DFT results

Ga2Al2HgSb4Te (Pm); HSE06 hybrid DFT; ΔH_mix relative to HgGa4Sb4Te (R3m) and HgAl4Sb4Te (R3m) 2.254 meV per atom
GaAl3HgSb4Te (Pm); SevenNet-l3i5 (machine-learned potential); ΔH_mix relative to HgGa4Sb4Te (R3m) and HgAl4Sb4Te (R3m) -0.460 meV per atom